ordered Sn0.375Ge0.25Si0.375 (P3m1) by optPBE-vdW → calculated gap between the highest occupied and lowest unoccupied levels 0.000 eV
PdBaCl4 (Pbcn) by DFT-HSE06 → calculated gap between the highest occupied and lowest unoccupied levels 3.104 eV
La2SiO5 (P21/c), vanadium-on-silicon substitution, 1 in 4 by r²SCAN+rVV10 → calculated gap between the highest occupied and lowest unoccupied levels 0.864 eV
ordered InP0.25As0.5Sb0.25 (I-4) by DFT-PBEsol → calculated gap between the highest occupied and lowest unoccupied levels 0.000 eV